r2SCAN+rVV10 gives C9H7FN2O (space group P212121) a nearest-neighbour bond length d(C–F) of 1.36 Å and a shortest C–C distance of 1.38 Å.